Crystal & Space group & System & Method & Remark & Result \\
\hline
SnSi2O6 & C2 & +2% uniaxial strain along [001], other dimensions held & GGA-PBEsol & - & strain-induced change in total energy 0.912 meV/atom; uniaxial stress (tension positive) 1.435 GPa \\
Li$_{4}$BaMgSi$_{2}$ & Pmm2, #25 & (100) in-plane biaxial strain of -3.6% & MACE-MPA-0 (machine-learned potential) & doubtful: it relaxed to a cell whose proportions differ from the given one's by over 8% & strain-induced change in total energy 8.827 meV/atom; mean biaxial stress (tension positive) -1.980 GPa \\
bismuth antimonate & P2$_{1}$/c, #14 & (001) in-plane biaxial strain of -3% & GGA-PBEsol & - & strain-induced change in total energy 8.960 meV/atom; mean biaxial stress (tension positive) -1.620 GPa \\
Cd$_{2}$SSe & P-6m2, #187 & (0001) in-plane biaxial strain of +2.4% & PBEsol+D3 & - & strain-induced change in total energy 8.888 meV/atom; mean biaxial stress (tension positive) 2.899 GPa \\
Ag$_{4}$AlVO$_{6}$ & F222, #22 & [010] axis strained by +3%, remaining dimensions unchanged & PET-OMat-S (machine-learned potential) & - & strain-induced change in total energy 3.014 meV/atom; uniaxial stress (tension positive) 2.615 GPa \\
Sr2ZrTiO6 & I4/m & +3% biaxial strain in the (110) plane & PET-OMat-S (machine-learned potential) & - & strain-induced change in total energy 23.31 meV/atom; mean biaxial stress (tension positive) 8.939 GPa \\
Ba$_{3}$ZrTi$_{2}$O$_{9}$ & Pmm2, #25 & -0.8% uniaxial strain parallel to [010] & PET-OMat-S (machine-learned potential) & - & strain-induced change in total energy 0.633 meV/atom; uniaxial stress (tension positive) -1.729 GPa \\
MgZnO$_{2}$ & Pm, #6 & sheared by +0.75% between the [001] and [010] axes & rigid-ion Morse (force field) & - & strain-induced change in total energy 0.061 meV/atom; stress in shear 0.220 GPa \\
B1 indium nitride & - & +0.8% uniaxial strain parallel to [001] & GGA-PBE & - & strain-induced change in total energy 0.419 meV/atom; uniaxial stress (tension positive) 1.380 GPa \\
In$_{3}$Se$_{2}$S & - & isolated sheet, isotropic in-plane strain of +0.5% & r2SCAN meta-GGA & - & strain-induced change in total energy 0.365 meV/atom; average in-plane stress (tensile positive) 0.377 N/m \\
RuCo$_{2}$NiSi$_{8}$ & C2/m, #12 & (100) in-plane biaxial strain of -1% & PET-OMat-S (machine-learned potential) & - & strain-induced change in total energy 1.188 meV/atom; mean biaxial stress (tension positive) -1.241 GPa \\
PbAs$_{2}$S$_{4}$ & Pnma, #62 & (010) in-plane biaxial strain of +0.75% & GGA-PBE & - & strain-induced change in total energy 0.144 meV/atom; mean biaxial stress (tension positive) 0.234 GPa \\
ZrTiGe$_{4}$O$_{12}$ & C2, #5 & sheared by +3.6% between the [001] and [010] axes & GGA-PBE & - & strain-induced change in total energy 2.458 meV/atom; stress in shear 1.569 GPa \\
barium titanate & C222$_{1}$, #20 & +2.4% biaxial strain parallel to (001), zero out-of-plane strain & PET-OMAD-S+D3(BJ) (machine-learned potential) & - & strain-induced change in total energy 13.64 meV/atom; mean biaxial stress (tension positive) 6.675 GPa \\
ZrGeSi$_{4}$N$_{8}$ & Pm, #6 & -3.6% biaxial strain parallel to (001), zero out-of-plane strain & GGA-PBE & - & strain-induced change in total energy 45.08 meV/atom; mean biaxial stress (tension positive) -17.49 GPa \\
WMo3N4 & P-6m2 & +2.25% shear strain between [11-20] and [1-100] & PET-OMAD-S (machine-learned potential) & - & strain-induced change in total energy 2.446 meV/atom; stress in shear 3.641 GPa \\
FeCoPtNi & Pmmm, #47 & sheared by +1.5% between the [010] and [100] axes & SevenNet-l3i5 (machine-learned potential) & - & strain-induced change in total energy 1.001 meV/atom; stress in shear 1.745 GPa \\
alpha-Sn & Fd-3m & +3% uniaxial strain along [111], other dimensions held & PET-MAD-S 1.6 (machine-learned potential) & - & strain-induced change in total energy 6.929 meV/atom; uniaxial stress (tension positive) 2.026 GPa \\
LiNbO3-type magnesium metasilicate & - & +3% uniaxial strain parallel to [0001] & MACE-MPA-0 (machine-learned potential) & - & strain-induced change in total energy 7.717 meV/atom; uniaxial stress (tension positive) 9.411 GPa \\
copper gallium sulfide & P3m1, #156 & (0001) in-plane biaxial strain of -2% & PBE+D3 & - & strain-induced change in total energy 7.205 meV/atom; mean biaxial stress (tension positive) -3.062 GPa \\
wurtzite gallium arsenide & - & sheared by +4.5% between the [11-20] and [1-100] axes & GFN1-xTB (tight binding) & - & strain-induced change in total energy 4.593 meV/atom; stress in shear 1.370 GPa \\
Al5InN6 & P31m & -3% biaxial strain in the (0001) plane & GGA-PBE & - & strain-induced change in total energy 27.53 meV/atom; mean biaxial stress (tension positive) -13.52 GPa \\
yttrium fluoride & Pnma, #62 & (001) in-plane biaxial strain of +3% & PET-OMAD-S (machine-learned potential) & - & strain-induced change in total energy 12.12 meV/atom; mean biaxial stress (tension positive) 5.452 GPa \\
HZO & Pc, #7 & (100) in-plane biaxial strain of -0.75% & GGA-PBE & - & strain-induced change in total energy 1.816 meV/atom; mean biaxial stress (tension positive) -3.010 GPa \\
ScCu2InS4 & I-4 & +1.5% biaxial strain in the (100) plane, other dimensions held & MACE-MPA-0 (machine-learned potential) & - & strain-induced change in total energy 3.990 meV/atom; mean biaxial stress (tension positive) 1.905 GPa \\
hexagonal sodium carbonate & - & +4.5% biaxial strain parallel to (0001), zero out-of-plane strain & PET-OMAD-S (machine-learned potential) & - & strain-induced change in total energy 20.58 meV/atom; mean biaxial stress (tension positive) 5.272 GPa \\
Al$_{8}$BC$_{5}$ & R-3m, #166 & -0.8% uniaxial strain parallel to [0001] & GGA-PBEsol & - & strain-induced change in total energy 0.660 meV/atom; uniaxial stress (tension positive) -2.152 GPa \\
Ta$_{2}$As$_{3}$P & Cm, #8 & +1% uniaxial strain parallel to [001] & GGA-PBEsol & - & strain-induced change in total energy 1.372 meV/atom; uniaxial stress (tension positive) 2.544 GPa \\
SnSiGe$_{2}$ & P31m, #157 & (0001) in-plane biaxial strain of +3% & PET-OMat-S (machine-learned potential) & - & strain-induced change in total energy 17.94 meV/atom; mean biaxial stress (tension positive) 3.497 GPa \\
AlB$_{5}$As$_{6}$ & Pm, #6 & (100) in-plane biaxial strain of +1% & rev-vdW-DF2 & - & strain-induced change in total energy 2.569 meV/atom; mean biaxial stress (tension positive) 2.666 GPa \\
BaCaTi2O6 & P4/mmm & +4.5% biaxial strain in the (110) plane & GGA-PBE & - & strain-induced change in total energy 47.05 meV/atom; mean biaxial stress (tension positive) 12.80 GPa \\
Ti4PtNi3Si4 & Pm & -1.2% biaxial strain in the (001) plane & GGA-PBEsol & - & strain-induced change in total energy 4.334 meV/atom; mean biaxial stress (tension positive) -4.431 GPa \\